Calculated properties

When In2O3 (Ia-3) with Tl on 6.25% of the In sites (1.9×10²¹ cm⁻³) (periodic array of neutral dopants, site beside 6 O, at the undoped r2SCAN lattice, site symmetry 2, no spin-orbit coupling) is calculated with HSE06 on r2SCAN geometries (remark: not checked against measurements; another form is close in energy, and other methods may prefer it), the mean energy of the Tl s level in the conduction band (above the valence band edge) is 5.40 eV, the bottom of the Tl s level in the conduction band (above the valence band edge) is 5.39 eV, the top of the Tl s level in the conduction band (above the valence band edge) is 5.41 eV, the filling of the Tl s level in the conduction band is 0.0 % and the share on Tl of the Tl s level in the conduction band is 35 %.